Computed values

Calculations on the complex formed by a Li dopant on a Ga site and a B dopant on a Ga site in wurtzite GaN [P6_3mc, no. 186] (M_tot = 1 μ_B at q = +1, M_tot = 0 μ_B at q = 0, metastable state at q = 0) with DFT-HSE06 (remark: the same atoms are lower as another defect) yield a trap level E_t − E_v (1+/0) of 1.52 eV and a donor ionization energy (1+/0) of 1.70 eV.